Simulation summary

HSE06-D3(BJ)//r²SCAN+rVV10 with a CCSD(T) cluster correction run on α-cristobalite SiO2(101) with 4.9 NH2 per nm², etch step (*O)SiF3 + HF(g) + NH3(g) → *OH + NH3(g) + SiF4(g) (HF breaking the last Si-O back bond, with NH3 as the proton's relay; once the site has reacted with 2 HF), 1.63 nm² cell (remark: r2SCAN+rVV10 missed its lab check on barriers; the surface is metastable, as it has a lower form) finished: activation barrier (from an intermediate) = 0.74 eV, transition-state energy (relative to the separated reactants) = -0.57 eV, reverse barrier (from an intermediate) = 0.69 eV